* PdK₂Br₂F₂ (Cmmm, orthorhombic): evGW0 calculated electronic band gap 3.71 eV